DFT results

At the SevenNet-l3i5 (machine-learned potential) level, Ti3Ir2Pt [#123] shows an isotropic shear modulus μ (Hill approximation) of 57.08 GPa, a Hill-averaged Young's modulus of 157.6 GPa, an elastic stiffness coefficient c11 of 271.0 GPa, an elastic stiffness coefficient c12 of 202.9 GPa, an elastic stiffness coefficient c13 of 185.2 GPa and an elastic stiffness coefficient c33 of 290.4 GPa.
According to DFT-LDA, H3SBr [#160] (remark: doubtful: it relaxed to a cell whose proportions differ from the given one's by over 8%) has an isotropic shear modulus μ (Hill approximation) of 10.53 GPa, a Hill-averaged Young's modulus of 27.26 GPa, an elastic stiffness coefficient c11 of 54.37 GPa, an elastic stiffness coefficient c12 of 17.05 GPa, an elastic stiffness coefficient c13 of 16.31 GPa and an elastic stiffness coefficient c33 of 19.40 GPa.
According to PET-OMat-S (machine-learned potential), MgCdZnSe2S [C2] has an isotropic shear modulus μ (Hill approximation) of 19.41 GPa, a Hill-averaged Young's modulus of 51.64 GPa, a max. Γ phonon freq. (computed cell) of 325.8 cm-1, a ΔE_mix vs. Imm2 MgCdZnS3 and Imm2 MgCdZnSe3 of 7.581 meV/atom, a Poisson's ratio (Hill) of 0.331 and a speed of sound (longitudinal, polycrystalline) of 4.239 km/s.
At the EAM (force field) level, Ti6Mo2AlCo3 [#65] shows an isotropic shear modulus μ (Hill approximation) of 37.33 GPa, a Hill-averaged Young's modulus of 101.8 GPa, a max. Γ phonon freq. (computed cell) of 316.1 cm-1, a ΔE_mix vs. Cmmm Ti3MoAl2 and Cmmm Ti3MoCo2 of 8.846 meV/atom, a Poisson's ratio (Hill) of 0.364 and a speed of sound (longitudinal, polycrystalline) of 5.379 km/s.
At the DFT (PBEsol) level, Cd3Zn4SSe6 [#8] shows an isotropic shear modulus μ (Hill approximation) of 22.30 GPa, a Hill-averaged Young's modulus of 59.52 GPa and a Poisson's ratio (Hill) of 0.334.
At the PET-MAD-S 1.6 (machine-learned potential) level, La3Ga2Ge4 [#12] shows an isotropic shear modulus μ (Hill approximation) of 29.59 GPa, a Hill-averaged Young's modulus of 75.68 GPa, a Poisson's ratio (Hill) of 0.279, a speed of sound (longitudinal, polycrystalline) of 3.833 km/s, a vt (polycrystal) of 2.123 km/s and a ΘD (elastic) of 244.8 K.
At the r2SCAN meta-GGA level, In3GaTeSeS2 [Pm] (remark: doubtful: it relaxed to a cell whose proportions differ from the given one's by over 8%) shows an isotropic shear modulus μ (Hill approximation) of 13.27 GPa, a Hill-averaged Young's modulus of 32.43 GPa, a Poisson's ratio (Hill) of 0.222, a speed of sound (longitudinal, polycrystalline) of 2.703 km/s, a vt (polycrystal) of 1.616 km/s and a ΘD (elastic) of 175.4 K.
According to DFT (PBEsol), KTlSe3 [#36] has an isotropic shear modulus μ (Hill approximation) of 9.44 GPa, a Hill-averaged Young's modulus of 24.95 GPa, a Poisson's ratio (Hill) of 0.322, a speed of sound (longitudinal, polycrystalline) of 2.518 km/s and a vt (polycrystal) of 1.290 km/s.
According to PET-OMat-S (machine-learned potential), ordered RuGe0.5Si0.5 [#225] has an isotropic shear modulus μ (Hill approximation) of 95.32 GPa, a Hill-averaged Young's modulus of 250.6 GPa, an elastic stiffness coefficient c11 of 440.9 GPa, an elastic stiffness coefficient c12 of 117.8 GPa, an elastic stiffness coefficient c44 of 65.97 GPa and a Poisson's ratio (Hill) of 0.315.
According to PET-OMat-S+D3(BJ) (machine-learned potential), Cs2MoOBr5 [#107] has an isotropic shear modulus μ (Hill approximation) of 5.46 GPa, a Hill-averaged Young's modulus of 13.93 GPa, an elastic stiffness coefficient c11 of 18.09 GPa, an elastic stiffness coefficient c12 of 4.44 GPa, an elastic stiffness coefficient c13 of 7.91 GPa and an elastic stiffness coefficient c33 of 16.15 GPa.
At the PET-OMat-S (machine-learned potential) level, Sc5GeSe5 [C2/m] shows an isotropic shear modulus μ (Hill approximation) of 45.32 GPa, a Hill-averaged Young's modulus of 111.0 GPa, a Poisson's ratio (Hill) of 0.225, a speed of sound (longitudinal, polycrystalline) of 5.219 km/s, a vt (polycrystal) of 3.109 km/s and a ΘD (elastic) of 364.1 K.
According to PET-MAD-S 1.6 (machine-learned potential), Ti4Mo3 [#8] has an isotropic shear modulus μ (Hill approximation) of 48.45 GPa, a Hill-averaged Young's modulus of 130.8 GPa, a Poisson's ratio (Hill) of 0.350, a speed of sound (longitudinal, polycrystalline) of 5.514 km/s, a vt (polycrystal) of 2.647 km/s and a ΘD (elastic) of 348.4 K.
According to MACE-MPA-0 (machine-learned potential), FePt2Ga [#139] has an isotropic shear modulus μ (Hill approximation) of 54.04 GPa, a Hill-averaged Young's modulus of 147.5 GPa, an elastic stiffness coefficient c11 of 234.4 GPa, an elastic stiffness coefficient c12 of 159.0 GPa, an elastic stiffness coefficient c13 of 153.9 GPa and an elastic stiffness coefficient c33 of 227.4 GPa.
According to MACE-MPA-0 (machine-learned potential), ordered Mg0.5Zn0.5In2O4 [#160] has an isotropic shear modulus μ (Hill approximation) of 53.24 GPa, a Hill-averaged Young's modulus of 141.0 GPa, an elastic stiffness coefficient c11 of 221.4 GPa, an elastic stiffness coefficient c12 of 101.6 GPa, an elastic stiffness coefficient c13 of 86.76 GPa and an elastic stiffness coefficient c33 of 211.3 GPa.
At the DFT (PBEsol) level, BaPdS2 [#63] shows an isotropic shear modulus μ (Hill approximation) of 17.73 GPa, a Hill-averaged Young's modulus of 47.22 GPa, a Poisson's ratio (Hill) of 0.332, a speed of sound (longitudinal, polycrystalline) of 3.689 km/s, a vt (polycrystal) of 1.851 km/s and a ΘD (elastic) of 212.2 K.
According to MEAM (force field), Pd7Al3 [#12] has an isotropic shear modulus μ (Hill approximation) of 55.50 GPa, a Hill-averaged Young's modulus of 150.2 GPa, a Poisson's ratio (Hill) of 0.353, a speed of sound (longitudinal, polycrystalline) of 4.963 km/s, a vt (polycrystal) of 2.362 km/s and a ΘD (elastic) of 329.9 K.
At the SG4 level, Ba2Sr2S3O [#139] shows an isotropic shear modulus μ (Hill approximation) of 29.85 GPa, a Hill-averaged Young's modulus of 75.19 GPa, a max. Γ phonon freq. (computed cell) of 312.7 cm-1, a Poisson's ratio (Hill) of 0.259, a speed of sound (longitudinal, polycrystalline) of 4.615 km/s and a vt (polycrystal) of 2.631 km/s.
According to DFT (PBEsol), Al5InSb6 [P31m] has an isotropic shear modulus μ (Hill approximation) of 26.84 GPa, a Hill-averaged Young's modulus of 68.68 GPa, a ΔE_mix vs. P63mc InSb and P63mc AlSb of 1.025 meV/atom, a Poisson's ratio (Hill) of 0.280, an empirically estimated Vickers hardness of 4.053 GPa and a speed of sound (longitudinal, polycrystalline) of 4.412 km/s.
According to PET-OMAD-S (machine-learned potential), HfAuCuIn [F-43m] has an isotropic shear modulus μ (Hill approximation) of 28.00 GPa, a Hill-averaged Young's modulus of 78.49 GPa, an elastic stiffness coefficient c11 of 145.9 GPa, an elastic stiffness coefficient c12 of 127.1 GPa, an elastic stiffness coefficient c44 of 55.83 GPa and a Poisson's ratio (Hill) of 0.402.
According to PET-OMat-S (machine-learned potential), MnFe4Co6Ge [Imm2] has an isotropic shear modulus μ (Hill approximation) of 81.65 GPa, a Hill-averaged Young's modulus of 211.8 GPa, a max. Γ phonon freq. (computed cell) of 288.4 cm-1, a ΔE_mix vs. Immm Mn5Co6Ge and Immm Fe5Co6Ge of -4.577 meV/atom, a Poisson's ratio (Hill) of 0.297 and a speed of sound (longitudinal, polycrystalline) of 5.821 km/s.
According to PET-MAD-S 1.6+D3(BJ) (machine-learned potential), ordered Hf0.75Ti0.25S1.25Se0.75 [#8] has an isotropic shear modulus μ (Hill approximation) of 23.12 GPa, a Hill-averaged Young's modulus of 56.99 GPa and a Poisson's ratio (Hill) of 0.233.
According to PET-MAD-S 1.6 (machine-learned potential), In2Ga3P3S3 [Pmm2] has an isotropic shear modulus μ (Hill approximation) of 26.73 GPa, a Hill-averaged Young's modulus of 67.70 GPa, a Poisson's ratio (Hill) of 0.267, a speed of sound (longitudinal, polycrystalline) of 4.525 km/s, a vt (polycrystal) of 2.553 km/s and a ΘD (elastic) of 296.8 K.
According to PET-OMAD-S (machine-learned potential), ordered CdSe0.125S0.125Te0.75 [#6] has an isotropic shear modulus μ (Hill approximation) of 14.27 GPa, a Hill-averaged Young's modulus of 38.54 GPa, a max. Γ phonon freq. (computed cell) of 255.8 cm-1, a ΔE_mix vs. R3m Cd4STe3 and R3m Cd4SeTe3 of -0.487 meV/atom, a Poisson's ratio (Hill) of 0.351 and a speed of sound (longitudinal, polycrystalline) of 3.291 km/s.
According to PET-OMat-S (machine-learned potential), Ti2Ir3Sn2 [#160] (remark: doubtful: the cell is unstable against strain in DFT) has an isotropic shear modulus μ (Hill approximation) of 58.32 GPa, a Hill-averaged Young's modulus of 157.2 GPa, an elastic stiffness coefficient c11 of 266.7 GPa, an elastic stiffness coefficient c12 of 152.6 GPa, an elastic stiffness coefficient c13 of 112.3 GPa and an elastic stiffness coefficient c33 of 265.6 GPa.